A neutral C vacancy defect in hexagonal CPTiW (#187) (supercell of 32 atoms) was studied in PBE, where its average outward breathing displacement of the defect's nearest neighbours equals 0.025 Å and its greatest distance moved by any host atom equals 0.080 Å. A neutral Ge vacancy defect (site 1 of 2) in monoclinic Ge2N4Si (#9) (supercell of 28 atoms) was studied in PBEsol, where its average outward breathing displacement of the defect's nearest neighbours equals -0.018 Å and its greatest distance moved by any host atom equals 0.102 Å.